First-principles data

[GGA-PBEsol] (1 1 0) orthorhombic Pt3Ni surface [Pmmm, #47], film thickness 6.6 Å: magnetic moment = 0.44 μ_B/atom
[GGA-PBEsol] (10-10) hexagonal NdPtIn surface [P-62m, #189], film thickness 6.5 Å: magnetic moment = 1.24 μ_B/atom